DFT results

Ag [Fm-3m], atomic S_ads on the (111) face, surface: unreconstructed (557), step type: A, terrace width: 14.1 Å, step length per S: 8.6 Å, site: fcc hollow at step, coordination: 1 Ag (edge) + 2 Ag (terrace) by PBEsol -> height above the unrelaxed step edge 1.62 Å, offset from the unrelaxed step edge towards the lower terrace -1.48 Å, shortest S-Ag distance 2.39 Å
Ru [P63/mmc], atomic N_ads on the (0001) face, one N atom for each 8.1 Å of step, bound in the fcc hollow formed by 2 terrace and 1 step-foot Ru atoms at the square-microfaceted close-packed A step, on a non-reconstructed (01-19) vicinal face whose terraces average 10.5 Å across and are bounded alternately by A and B steps by PBEsol -> height above the unrelaxed step edge -1.01 Å, offset from the unrelaxed step edge towards the lower terrace 3.22 Å, shortest N-Ru distance 1.91 Å
Mo [Im-3m], solute Si on the (110) surface, unreconstructed, with the step along [1-11], on the vicinal (5 4 -1) surface with terraces 11.5 Å wide, one Si per 8.1 Å of step, with Si in place of a step-edge Mo atom by PBEsol -> height above the unrelaxed step edge -0.20 Å, offset from the unrelaxed step edge towards the lower terrace -0.11 Å, shortest Si-Mo distance 2.57 Å
Cu [Fm-3m], solute Mn on the (111) surface, unreconstructed, with the A step (close-packed, with a square microfacet), on the vicinal (557) surface with terraces 12.4 Å wide, one Mn per 7.6 Å of step, with Mn attached to the step as an adatom by PBEsol -> height above the unrelaxed step edge -0.08 Å, offset from the unrelaxed step edge towards the lower terrace 2.15 Å, shortest Mn-Cu distance 2.47 Å
Rh [Fm-3m], atomic O_ads on the (111) face, non-reconstructed (332) vicinal, 12.3 Å terraces separated by close-packed type-B steps with triangular microfacets, O occupying fcc step sites 8.0 Å apart along the step, each binding 2 Rh on the step edge and 1 in the terrace by PBEsol -> height above the unrelaxed step edge 1.22 Å, offset from the unrelaxed step edge towards the lower terrace -0.75 Å, shortest O-Rh distance 1.98 Å
Ni [Fm-3m], foreign Cd atom on the (111) crystal face, Cd adatom bound to the {100}-microfaceted (A) step of unreconstructed (557), terrace width 12.0 Å, Cd spacing 7.3 Å along the step by PBEsol -> height above the unrelaxed step edge 0.21 Å, offset from the unrelaxed step edge towards the lower terrace 2.25 Å, shortest Cd-Ni distance 2.59 Å
Pt [Fm-3m], atomic S_ads on the (111) face, surface: unreconstructed (557), step type: A, terrace width: 13.6 Å, step length per S: 8.3 Å, site: fcc hollow at step, coordination: 1 Pt (edge) + 2 Pt (terrace) by PBEsol -> height above the unrelaxed step edge 1.51 Å, offset from the unrelaxed step edge towards the lower terrace -1.69 Å, shortest S-Pt distance 2.26 Å